{"formula": "pristine TiN (100) facet", "case": "C atom (in C8H10O2Ru; bonded to 3 H and C; 3.3 Å above the adsorbate-free surface's top heavy atom) of the adsorbed product of the step Ru(dmbd)(CO)3 → Ru(dmbd)(CO)2* + CO* (dmbd = 2,3-dimethylbutadiene), surface concentration Γ = 0.86 nm⁻²", "xc": "PBEsol ΔSCF on r2SCAN+rVV10 geometries", "remark": "its lab check passed, but had no case like this; the product may have lower forms", "binding energy E_b of the carbon 1s level with respect to the Fermi energy after calibration to one experimental line [eV]": 285.25}
{"formula": "surface-bound HCHO on aluminum-terminated Al3Ta(110)", "xc": "detailed balance with unit sticking on r2SCAN+rVV10//rev-vdW-DF2", "remark": "the same calculation in rev-vdW-DF2 missed its lab check on binding energies", "log10 of the thermal desorption rate constant k_des in s⁻¹ at 200 °C": -0.3, "log10 of the thermal desorption rate constant k_des in s⁻¹ at 300 °C": 2.8, "log10 of the thermal desorption rate constant k_des in s⁻¹ at 400 °C": 4.9}